Computed values

Compound  Symmetry  System  Theory  Remark  Result
CoCu2Al4  C2/m  Ni substituting for Cu, 1 in 10  DFT-PBEsol  -  density of states within about 0.4 eV of the Fermi level 0.557 states/eV per atom
YAu3Ga2  C2/m  (100) surface, 15.2 Å film  DFT-r2SCAN  -  surface energy 1.09 J/m2
Cu$_8$In  I4/mmm  (1 0 0) surface, 11.6 Å thick layer  r2SCAN+D3(BJ)  -  density of states within about 0.2 eV of the Fermi level 0.331 states/eV per atom
Ir$_2$Rh  P-3m1  (0001) surface, 6.6 Å thick layer  DFT (LDA)  -  density of states within about 0.2 eV of the Fermi level 1.476 states/eV per atom
La2Ag3GaAl4  P-4m2  neutral La vacancy, 30-atom cell  DFT-r2SCAN  -  mean outward shift of the defect site's first shell of neighbours -0.005 Å; largest shift of a host atom 0.071 Å
SiSn  Fmmm  (0 0 1) surface, H-passivated thin film, t = 16.4 Å  DFT-r2SCAN  -  electron affinity 4.06 eV
gadolinium oxychloride  P4/nmm  (1 0 0) surface, 5.8 Å thick layer  HSE03  -  magnetic moment 2.33 μB/atom
NbW$_2$MoS$_8$  Imm2  neutral S-site vacancy (site 3 of 4), 24 atoms per supercell  optB88-vdW  -  density of states within about 0.4 eV of the Fermi level 0.362 states/eV per atom
TaMnNi$_5$Rh  Pmmm  -  r2SCAN+rVV10  doubtful: it includes the strain energy of another functional's geometry  energy of mixing from TaMnRh6 and TaMnNi6 in the P4/mmm structure -1.306 meV/atom
Hf$_2$Zr$_2$Al$_3$  Cmmm  neutral C at an interstitial site, 28 atoms per supercell  LAK  -  density of states within about 0.4 eV of the Fermi level 0.511 states/eV per atom
Nb$_4$Co$_3$Ni$_5$  Amm2  -  DFT-PBEsol  -  formation energy -0.20 eV/atom
CsKMgPb  Ama2  Na substituting for K, 1 in 8  DFT-HSE06  -  substitution energy 0.25 eV
MgPd$_3$O$_6$  Cmmm  Mg-site Li, 1 out of 4  Hartree-Fock  doubtful  net spin moment of the cell 1 μB; largest spin moment on one atom 0.441 μB
hP16-tungsten triboride  -  neutral native W interstitial, 48 atoms per supercell  DFT-HSE06  -  density of states within about 0.4 eV of the Fermi level 0.189 states/eV per atom
InAl$_2$PSb$_2$  P3m1  -  PET-MAD-S 1.6 (machine-learned potential)  -  elastic constant C44 25.64 GPa; Poisson's ratio (Hill average) 0.289; Vickers hardness (empirical estimate) 4.094 GPa; longitudinal speed of sound in a polycrystal 4.567 km/s; transverse speed of sound in a polycrystal 2.488 km/s; elastic Debye temperature 272.1 K
TaPtS$_2$Se$_2$  Cm  -  HSE06+D3(BJ)  -  density of states within about 0.2 eV of the Fermi level 0.466 states/eV per atom
La$_5$Pb$_3$Sb  P6$_3$/mcm  neutral Pb-site vacancy, vs. pure elements, 36 atoms/cell  DFT-PBEsol  -  formation energy 2.34 eV
Ti2N  P-31m  (10-11) surface, 12.9 Å film  vdW-DF2  -  density of states within about 0.2 eV of the Fermi level 0.958 states/eV per atom
Pd2TeSeO6  Cm  -  vdW-DF3-opt1  -  volume 14.0 Å³/atom
HgSbTeI  Cm  -  DFT-PBEsol  -  transverse speed of sound in a polycrystal 1.327 km/s; elastic Debye temperature 134.9 K
rhombohedral yttrium rhodium fluoride YRhF6  R-3  point defect V(Rh)^{0}, simulation box of 32 atoms  DD-RSH-CAM  doubtful  calculated widest gap near the Fermi level 5.244 eV
ZrNbSe$_4$  -  Zr-site Bi in a sheet, 1 out of 6  DFT-HSE06  -  substitution energy 3.61 eV
SnGe2Si5  P-42m  -  rSCAN  doubtful: it includes the strain energy of another functional's geometry  formation energy 0.08 eV/atom
MoIr2  Cmcm  (010) surface, 14.3 Å film  PET-OMat-S (machine-learned potential)  -  surface energy 3.05 J/m2